Simulation summary

* bare (110)-oriented tungsten surface, ordered monolayer of the thiol C11H24S (R-SH → RS* + ½ H2, R = undecyl): BEEF-vdW on rev-vdW-DF2 geometries (remark: not checked against measurements; a small difference, which magnifies errors) ΔE_rxn per additional molecule for a coverage change from 3.54 to 4.04 nm⁻² (exothermic if negative) -1.9 eV, ΔE_rxn per additional molecule for a coverage change from 4.04 to 4.72 nm⁻² (exothermic if negative) -2.6 eV
* amorphous Al2O3 with 7.2 OH per nm², inhibitor layer of hexanethiol (bound by HexSH + OH* → C6H13S* + H2O), 1.11 nm² cell: rev-vdW-DF2//r2SCAN+rVV10 (remark: r2SCAN+rVV10 missed its lab check on layers' densities and losses; one patch of a glass that a learned potential made; the slab has a lower form) incremental reaction energy per molecule from 0 to 0.9 molecules per nm² -0.11 eV, incremental reaction energy per molecule from 0.9 to 1.8 molecules per nm² -0.02 eV, incremental reaction energy per molecule from 1.8 to 2.7 molecules per nm² -0.06 eV, incremental reaction energy per molecule from 2.7 to 3.6 molecules per nm² -0.06 eV, incremental reaction energy per molecule from 3.6 to 4.5 molecules per nm² -0.11 eV, incremental reaction energy per molecule from 4.5 to 5.4 molecules per nm² 0.83 eV
* Mo (110), bare, inhibitor layer of CF3COOH (bound by CF3COOH → C2OF3* + O* + ½ H2), simulation cell cross-section 1.54 nm²: RPBE//r2SCAN+rVV10 (remark: r2SCAN+rVV10 missed its lab check on layers' densities and losses; the first product reacted further) incremental reaction energy per molecule from 3.9 to 4.6 molecules per nm² 0.92 eV
* SiOCH, modeled as methylated amorphous SiO2 with 2.8 Si-CH3 and 1.4 OH per nm², inhibitor layer of (dimethylamino)dimethyl(octyl)silane (bound by SiMe2(nOct)(NMe2) + H* → SiC10H23* + C2H7N), simulation cell cross-section 1.45 nm²: HSE06-D3(BJ)//r2SCAN+rVV10 (remark: r2SCAN+rVV10 missed its lab check on layers' densities and losses; one more molecule would fit; one patch of a glass that a learned potential made; the slab may have a lower form) incremental reaction energy per molecule from 0 to 0.7 molecules per nm² -1.46 eV, incremental reaction energy per molecule from 0.7 to 1.4 molecules per nm² -0.25 eV
* hydroxylated monoclinic ZrO2(-111), with 4.5 bridging OH per nm², inhibitor layer of acetic acid (bound by AcOH + OH* → C2H3O2* + H2O), 1.33 nm² cell: r2SCAN+rVV10 (remark: this method missed its lab check on layers' densities and losses) incremental reaction energy per molecule from 0 to 0.8 molecules per nm² -1.11 eV, incremental reaction energy per molecule from 0.8 to 1.5 molecules per nm² -1.14 eV, incremental reaction energy per molecule from 1.5 to 2.3 molecules per nm² -1.16 eV, incremental reaction energy per molecule from 2.3 to 3 molecules per nm² -0.53 eV, incremental reaction energy per molecule from 3 to 3.8 molecules per nm² -0.75 eV, incremental reaction energy per molecule from 3.8 to 4.5 molecules per nm² -0.29 eV
* adsorbate-free monoclinic HfO2(-111) surface, ordered monolayer of the alcohol C18H38O (R-OH → RO* + H*, R = octadecyl, H* on a surface anion): optB88-vdW on rev-vdW-DF2 geometries (remark: not checked against measurements; a small difference, which magnifies errors; at one density or more, protons moved, so the layer isn't quite the equation's product) ΔE_rxn per additional molecule for a coverage change from 2.29 to 4.58 nm⁻² (exothermic if negative) -3.3 eV
* bare Cu(111), inhibitor layer of (dimethylamino)trimethylsilane (bound by SiMe3(NMe2) → SiC5H14N* + ½ H2), 1.48 nm² cell: rev-vdW-DF2//r2SCAN+rVV10 (remark: r2SCAN+rVV10 missed its lab check on layers' densities and losses; this layer may not form) incremental reaction energy per molecule from 0 to 0.7 molecules per nm² 0.21 eV, incremental reaction energy per molecule from 0.7 to 1.3 molecules per nm² 0.31 eV, incremental reaction energy per molecule from 1.3 to 2 molecules per nm² 0.23 eV
* adsorbate-free monoclinic WO3(001) surface, ordered monolayer of the carboxylic acid C12H24O3 (R-COOH → RCOO* + H*, R = 11-hydroxyundecyl, H* on a surface anion): BEEF-vdW on rev-vdW-DF2 geometries (remark: not checked against measurements; a small difference, which magnifies errors; at one density or more, protons moved, so the layer isn't quite the equation's product) ΔE_rxn per additional molecule for a coverage change from 1.84 to 3.69 nm⁻² (exothermic if negative) -1.8 eV
* AlN(0001), with NH2 on three in four of the top Al atoms and NH3 on the rest, inhibitor layer of butylphosphonic acid (bound by BuPO3H2 → PC4H10O3* + H*), 1.00 nm² cell: optB88-vdW//r2SCAN+rVV10 (remark: r2SCAN+rVV10 missed its lab check on layers' densities and losses; the polar slab has an unscreened field; this layer may not form) incremental reaction energy per molecule from 0 to 1 molecules per nm² -1.66 eV, incremental reaction energy per molecule from 1 to 2 molecules per nm² -1.94 eV, incremental reaction energy per molecule from 2 to 3 molecules per nm² -1.71 eV, incremental reaction energy per molecule from 3 to 4 molecules per nm² -1.78 eV, incremental reaction energy per molecule from 4 to 5 molecules per nm² -0.65 eV
* Ru (0001), bare, inhibitor layer of dichlorodimethylsilane (bound by SiMe2Cl2 → SiC2H5Cl2* + ½ H2), simulation cell cross-section 1.57 nm²: r2SCAN+rVV10 (remark: this method missed its lab check on layers' densities and losses; a molecule has in effect broken) incremental reaction energy per molecule from 0.6 to 1.3 molecules per nm² -1.59 eV, incremental reaction energy per molecule from 1.3 to 1.9 molecules per nm² -0.70 eV
* unpassivated (010)-oriented NiSi (Pnma axes, with b the smallest lattice constant), inhibitor layer of (dimethylamino)trimethylsilane (bound by SiMe3(NMe2) → SiC5H14N* + ½ H2), simulation cell cross-section 1.13 nm²: optB88-vdW//r2SCAN+rVV10 (remark: r2SCAN+rVV10 missed its lab check on layers' densities and losses; another form might fill its gaps; the full layer is bonded otherwise than a lone molecule; the slab has a lower form) incremental reaction energy per molecule from 0 to 0.9 molecules per nm² -1.51 eV, incremental reaction energy per molecule from 0.9 to 1.8 molecules per nm² -0.36 eV
* bare Cu2O(111), ordered monolayer of the thiol C12H23F3S (R-SH → RS* + H*, R = 12,12,12-trifluorododecyl, H* on a surface anion): optB88-vdW on rev-vdW-DF2 geometries (remark: not checked against measurements; a non-stoichiometric surface may be more stable; a small difference, which magnifies errors; at one density or more, includes a rearrangement of the surface) ΔE_rxn per additional molecule for a coverage change from 2.15 to 3.23 nm⁻² (exothermic if negative) -2.7 eV
* bare (111)-oriented silver surface, ordered monolayer of the thiol C11H24S (R-SH → RS* + ½ H2, R = undecyl): optB88-vdW on rev-vdW-DF2 geometries (remark: not checked against measurements; without the metal adatoms that real thiolates bind; a small difference, which magnifies errors) ΔE_rxn per additional molecule for a coverage change from 3.97 to 4.63 nm⁻² (exothermic if negative) -2.1 eV, ΔE_rxn per additional molecule for a coverage change from 4.63 to 5.56 nm⁻² (exothermic if negative) -1.7 eV
* amorphous TiO2 with 4.1×10¹⁴ OH/cm², inhibitor layer of butanethiol (bound by BuSH + OH* → C4H9S* + H2O), simulation cell cross-section 1.46 nm²: ωB97M-V//r2SCAN+rVV10 (remark: r2SCAN+rVV10 missed its lab check on layers' densities and losses; one patch of a glass that a learned potential made) incremental reaction energy per molecule from 0 to 0.7 molecules per nm² -0.14 eV, incremental reaction energy per molecule from 0.7 to 1.4 molecules per nm² 0.10 eV, incremental reaction energy per molecule from 1.4 to 2 molecules per nm² 0.12 eV
* amorphous Si3N4 film surface with NH2 and NH site densities of 4.3 and 4.3 nm⁻², respectively, inhibitor layer of isopropanol (bound by iPrOH → C3H7O* + H*, opening a bond of the surface), simulation cell cross-section 1.16 nm²: r2SCAN+rVV10 (remark: this method missed its lab check on layers' densities and losses; one more molecule would fit; one patch of a glass that a learned potential made; sensitive to the site; the slab has a lower form; this layer may not form) incremental reaction energy per molecule from 0.9 to 1.7 molecules per nm² -1.60 eV, incremental reaction energy per molecule from 1.7 to 2.6 molecules per nm² -0.85 eV
* bare wurtzite ZnO(10-10), ordered monolayer of the phosphonic acid C7H9O3P (R-PO(OH)2 → RPO3H* + H*, R = benzyl, H* on a surface anion): rev-vdW-DF2 (remark: not checked against measurements; a small difference, which magnifies errors; at one density or more, protons moved, so the layer isn't quite the equation's product) ΔE_rxn per additional molecule for a coverage change from 2.39 to 2.98 nm⁻² (exothermic if negative) -2.7 eV, ΔE_rxn per additional molecule for a coverage change from 2.98 to 3.98 nm⁻² (exothermic if negative) -2.1 eV